Simulation summary

monoclinic Pt2ZnSi2 (space group C2/m) by DFT-HSE06 => ΔEf -0.63 eV/atom
URuGa5 (space group P4/mmm) by PET-OMat-S (machine-learned potential) (remark: not the ground state) => ΔEf -0.34 eV/atom
rhombohedral Ti2PtNiSi2 (space group R3m) by LAK => ΔEf -0.82 eV/atom
rhombohedral Li6Si (space group R-3m) by r²SCAN+rVV10 => ΔEf -0.15 eV/atom
PdSiS4 (space group P2/m) by DFT (LDA) => ΔEf -0.69 eV/atom
monoclinic RuNiCo4 (space group C2/m) by DFT-r2SCAN (remark: doubtful: it includes the strain energy of another functional's geometry) => ΔEf 0.34 eV/atom
MgHfZn (space group P4/nmm) by PET-OMat-S (machine-learned potential) => ΔEf -0.12 eV/atom
tetragonal GdCu2P2 (space group I4/mmm) by DFT-PBEsol => ΔEf -0.76 eV/atom
hexagonal H4FeNBr3 (space group P6_3) by PET-OMat-S (machine-learned potential) => ΔEf -0.62 eV/atom
orthorhombic ordered Ru2Si0.5Ge0.5 (space group Pmn2_1) by AM05 (remark: doubtful: it includes the strain energy of another functional's geometry) => ΔEf -0.27 eV/atom
ScTi2BiO6 (space group I4mm) by DFT-PBEsol => ΔEf -2.62 eV/atom
triclinic ordered KInAs0.75P0.25 (space group P1) by DFT-r2SCAN => ΔEf -0.57 eV/atom
trigonal HfPt2S3Se3 (space group P3m1) by DFT-r2SCAN (remark: doubtful: it includes the strain energy of another functional's geometry) => ΔEf -0.80 eV/atom
tetragonal In3PtAu2 (space group P4/mmm) by DFT-HSE06 (remark: doubtful: it includes the strain energy of another functional's geometry) => ΔEf -0.25 eV/atom
tetragonal MnAg3 (space group P4/nmm) by MS-B86bl (remark: doubtful: it includes the strain energy of another functional's geometry) => ΔEf 0.07 eV/atom
tetragonal Ni4Te3SO4 (space group I4mm), spins ferromagnetic by DFT-PBEsol => ΔEf -0.38 eV/atom